First-principles data

When Ca2Pd3AuGa4 in P-4m2 is calculated with r2SCAN meta-GGA, the stiffness coefficient c11 is 110 GPa, the stiffness coefficient c12 is 66.3 GPa, the stiffness coefficient c13 is 94.4 GPa, the stiffness coefficient c33 is 112 GPa, the stiffness coefficient c44 is 25.2 GPa and the stiffness coefficient c66 is 12.6 GPa.
We ran r2SCAN meta-GGA on PdCrGeO6 in P42nm and found that its stiffness coefficient c11 is 307 GPa, its stiffness coefficient c12 is 230 GPa, its stiffness coefficient c13 is 170 GPa, its stiffness coefficient c33 is 513 GPa, its stiffness coefficient c44 is 107 GPa and its stiffness coefficient c66 is 235 GPa.
We ran r2SCAN meta-GGA on β-K2SO4-type Tl2SeO4 and found that its stiffness coefficient c11 is 36.8 GPa, its stiffness coefficient c12 is 18.4 GPa, its stiffness coefficient c13 is 15.7 GPa, its stiffness coefficient c22 is 42.9 GPa, its stiffness coefficient c23 is 24.9 GPa and its stiffness coefficient c33 is 28.4 GPa.
When C15H9N in Fdd2 is calculated with r2SCAN+rVV10, the stiffness coefficient c44 is 6.2 GPa, the stiffness coefficient c55 is 1.0 GPa and the stiffness coefficient c66 is 1.8 GPa.
When NiCoS4 in P2/m is calculated with r2SCAN+rVV10, the stiffness coefficient c44 is 65.3 GPa, the stiffness coefficient c55 is 11.6 GPa, the stiffness coefficient c66 is 22.0 GPa, the stiffness coefficient c15 is -0.2 GPa, the stiffness coefficient c25 is -8.1 GPa and the stiffness coefficient c35 is 6.5 GPa.
We ran r2SCAN meta-GGA on Ca2AgAl in P21/m and found that its stiffness coefficient c11 is 57.1 GPa, its stiffness coefficient c12 is 31.2 GPa, its stiffness coefficient c13 is 24.8 GPa, its stiffness coefficient c22 is 51.8 GPa, its stiffness coefficient c23 is 30.3 GPa and its stiffness coefficient c33 is 48.1 GPa.
When BaPdCuIn in R3m is calculated with r2SCAN meta-GGA, the stiffness coefficient c11 is 105 GPa, the stiffness coefficient c12 is 54.5 GPa, the stiffness coefficient c13 is 22.1 GPa, the stiffness coefficient c33 is 70.8 GPa, the stiffness coefficient c44 is 11.1 GPa and the stiffness coefficient c14 is -2.5 GPa.
When YMn3Si2 in C2/m is calculated with r2SCAN meta-GGA, the stiffness coefficient c44 is 73.1 GPa, the stiffness coefficient c55 is 73.4 GPa, the stiffness coefficient c66 is 86.8 GPa, the stiffness coefficient c15 is -17.2 GPa, the stiffness coefficient c25 is 17.5 GPa and the stiffness coefficient c35 is 11.0 GPa.